Crystal  Space group  Functional  Remark  Formation enthalpy [eV/atom]
InGe  F-43m  DFT-PBE  -  0.3
ZrRh  Pm-3m  DFT-PBEsol  -  -0.7
Hf2CSi  Pmmn  vdW-DF  doubtful: it includes the strain energy of another functional's geometry  -0.7
TaSiC2  P3m1  PET-OMAD-S (machine-learned potential)  -  0.0
SrCaTi2O6  P4/mmm  MACE-MPA-0 (machine-learned potential)  -  -3.3
MgZnCo2F10  C2  optB88-vdW  -  -2.4
ZnS2O5  Pbcn  MACE-MPA-0 (machine-learned potential)  doubtful: it relaxed to a cell whose proportions differ from the given one's by over 8%  -1.3
Fe4Co3Pd  Cmmm  DFT-PBE  -  0.0